Simulation summary

* α-cristobalite SiO2(101) with 4.9 single silanols per nm², O atom (in C4H11O3Si; bonded to C and Si) of the adsorbed product of the step O-Si(OEt)3* + H2O → O-Si(OH)(OEt)2* + EtOH (earlier: Si(OEt)4 binds at O-H and loses OEt as EtOH), coverage 0.61 per nm²: r2SCAN ΔSCF on r2SCAN+rVV10 geometries (remark: its lab check passed, but had no case like this; the product may have lower forms) core-level O 1s binding energy (from the vacuum level of the adsorbate-free surface, calibrated to one measured line) 537.93 eV, core-level O 1s binding-energy shift (relative to the substrate's own line) -0.04 eV, initial-state part of the O 1s shift (relative to the substrate's own line) -0.19 eV, final-state (screening) part of the O 1s shift (relative to the substrate's own line) 0.15 eV
* amorphous HfO2 surface with OH at an areal density of 6.7 nm⁻², surface O atom (bonded to H and Hf, and to Zr of the adsorbate; donating an H bond to O; level with the adsorbate-free surface's top heavy atom) beside intact adsorbed Zr(NMe2)4, areal coverage of 0.84 per square nanometer: r2SCAN ΔSCF on r2SCAN+rVV10 geometries (remark: its lab check passed, but had no case like this; one small patch, and a learned potential made the glass; at best metastable, as a reacted form is lower; a bond of the surface opens) core-level O 1s binding energy (from the vacuum level of the adsorbate-free surface, calibrated to one measured line) 535.36 eV, core-level O 1s binding-energy shift (relative to the substrate's own line) 1.02 eV, initial-state part of the O 1s shift (relative to the substrate's own line) 0.31 eV, final-state (screening) part of the O 1s shift (relative to the substrate's own line) 0.71 eV
* amorphous InGaZnO4 surface with OH at an areal density of 6.9 nm⁻², O atom (in CO; bonded to C, and to Zn of the surface) of reacted CO (turned into CHO2 (with OH from the slab, on In and Zn)), areal coverage of 0.86 per square nanometer: r2SCAN ΔSCF on r2SCAN+rVV10 geometries (remark: its lab check passed, but had no case like this; one small patch, and a learned potential made the glass; the surface is metastable, as it has a lower form; other products may be lower) core-level O 1s binding energy (from the vacuum level of the adsorbate-free surface, calibrated to one measured line) 537.20 eV, core-level O 1s binding-energy shift (relative to the substrate's own line) 2.65 eV, initial-state part of the O 1s shift (relative to the substrate's own line) 1.43 eV, final-state (screening) part of the O 1s shift (relative to the substrate's own line) 1.22 eV
* hydroxylated monoclinic ZrO2 (-111) facet with 4.5 μ-OH groups per nm², surface O atom (bonded to Zr, and to Hf of the adsorbate; accepting an H bond from O; 0.3 Å above the adsorbate-free surface's top heavy atom) beside the adsorbed product of the step O-Hf(C5H5)(NMe2)2* + H2O → O-Hf(C5H5)(NMe2)(OH)* + HNMe2 (earlier: HfCp(NMe2)3 binds at O-H and loses NMe2 as HNMe2), areal coverage of 0.75 per square nanometer: r2SCAN ΔSCF on r2SCAN+rVV10 geometries (remark: its lab check passed, but had no case like this; the product may have lower forms) core-level O 1s binding energy (from the vacuum level of the adsorbate-free surface, calibrated to one measured line) 534.21 eV, core-level O 1s binding-energy shift (relative to the substrate's own line) -0.45 eV, initial-state part of the O 1s shift (relative to the substrate's own line) -0.47 eV, final-state (screening) part of the O 1s shift (relative to the substrate's own line) 0.02 eV
* amorphous Al2O3 surface with OH at an areal density of 7.2 nm⁻², surface O atom (bonded to 3 Al; accepting an H bond from O; 2.9 Å below the adsorbate-free surface's top heavy atom) beside intact adsorbed pyrrole, areal coverage of 0.90 per square nanometer: PBEsol ΔSCF on r2SCAN+rVV10 geometries (remark: one small patch, and a learned potential made the glass; the surface is metastable, as it has a lower form; a bond of the surface opens) core-level O 1s binding energy (from the vacuum level of the adsorbate-free surface, calibrated to one measured line) 536.02 eV, core-level O 1s binding-energy shift (relative to the substrate's own line) -0.02 eV
* Ir(111) with a quarter monolayer of O adsorbed at fcc hollows in a (2×2) pattern, O atom (bonded to H and O, and to Ir of the surface; donating an H bond to O) of intact adsorbed H2O2, areal coverage of 0.98 per square nanometer: PBEsol ΔSCF on r2SCAN+rVV10 geometries (remark: at best metastable, as a reacted form is lower) core-level O 1s binding energy (from the Fermi level, calibrated to one measured line) 533.21 eV
* Si(100)-(2×1) slab with one OH at the same end of every dimer in a row and one H at the opposite end, O atom (in a molecule with no bond to the surface; bonded to H and C; accepting an H bond from O, donating an H bond to O) of intact adsorbed MeOH, areal coverage of 0.85 per square nanometer: PBEsol ΔSCF on r2SCAN+rVV10 geometries core-level O 1s binding energy (from the vacuum level of the adsorbate-free surface, calibrated to one measured line) 537.40 eV
* 4H-SiC(0001):OH (all top Si atoms singly terminated), surface O atom (bonded to H, and to O of the adsorbate; accepting an H bond from O, donating an H bond to O; 0.9 Å above the adsorbate-free surface's top heavy atom) beside reacted atomic O (turned into HO2 (with OH from the slab, on Si)), areal coverage of 1.02 per square nanometer: PBEsol ΔSCF on r2SCAN+rVV10 geometries (remark: an idealized termination; other products may be lower; less sure, as electrons probably drifted into a level that the hole pulls down) core-level O 1s binding energy (from the vacuum level of the adsorbate-free surface, calibrated to one measured line) 537.99 eV
* hydroxylated wurtzite ZnO(0001), with 5.6 bridging OH per nm², surface O atom (bonded to H and 2 Zn; accepting an H bond from N; 0.3 Å above the adsorbate-free surface's top heavy atom; one of 2 alike) beside intact adsorbed aniline, coverage 0.92 per nm²: PBEsol ΔSCF on r2SCAN+rVV10 geometries (remark: the slab has an unscreened polarization field; the slab's own field lowers the top's lines by roughly 0.2 eV against the substrate's; a bond of the surface opens) core-level O 1s binding energy (from the vacuum level of the adsorbate-free surface, calibrated to one measured line) 534.47 eV, core-level O 1s binding-energy shift (relative to the substrate's own line) 0.94 eV
* bare Cu(111), O atom (bonded to C, and to Cu of the surface) of intact adsorbed acetone, coverage 1.14 per nm²: r2SCAN ΔSCF on r2SCAN+rVV10 geometries core-level O 1s binding energy (from the Fermi level, calibrated to one measured line) 531.86 eV
* pristine Co(0001), O atom (in CO; bonded to C) of reacted Mo(CO)6 (split into C5MoO5 (on Co) and CO (on Co)), areal coverage of 1.19 per square nanometer: PBEsol ΔSCF on r2SCAN+rVV10 geometries (remark: its lab check passed, but had no case like this; other products may be lower) core-level O 1s binding energy (from the Fermi level, calibrated to one measured line) 530.78 eV
* Ru(0001) surface with a 1/4 ML p(2×2) oxygen adlayer in hcp hollow sites, O atom (bonded to C, and to Ru of the surface) of intact adsorbed MeCHO, areal coverage of 0.99 per square nanometer: RPBE ΔSCF on r2SCAN+rVV10 geometries core-level O 1s binding energy (from the Fermi level, calibrated to one measured line) 531.97 eV
* amorphous Si3N4 with 4.3 NH2 and 4.3 NH per nm², O atom (in CH3O3S; bonded to S; one of 2 alike) of reacted MeSO3H (split into CH3O3S (on Si) and H (on N)), coverage 0.86 per nm²: r2SCAN ΔSCF on r2SCAN+rVV10 geometries (remark: its lab check passed, but had no case like this; one small patch, and a learned potential made the glass; the surface is metastable, as it has a lower form; other products may be lower) core-level O 1s binding energy (from the vacuum level of the adsorbate-free surface, calibrated to one measured line) 536.68 eV